Calculated properties

A (001) thin film of Cu2Ti (around 9 Å in thickness, indices relative to the ordered structure's axes, outermost Cu exchanged for Co) was studied in optB88-vdW, where its density of states within about 0.2 eV of the Fermi level equals 0.973 states/eV per atom, its spin polarisation near the Fermi level equals -30.48 % and its largest spin moment on one atom equals 0.622 μB. A neutral missing O atom (next to 1 Nb) in NbKO3 (space group P4mm, tetragonal) (supercell size: 30 atoms) was studied in DFT-PBEsol (remark: doubtful: the moment doesn't fit the electron count, so bands are partly filled on this k-mesh), where its net spin moment of the cell equals 0.504 μB and its largest spin moment on one atom equals 0.040 μB. Within rev-vdW-DF2, a sheet of FeGaCl6 (space group R3) (1 layer) (remark: doubtful: the cells may be in different spin or electronic states, so their differences needn't come from the stated change) is found to have a net moment of 0.62 μB per atom. The (110) face of GaInAlPSb2 (space group C2221, orthorhombic) (5.7 Å thin film) was studied in DFT-PBEsol, where its surface energy equals 0.57 J/m².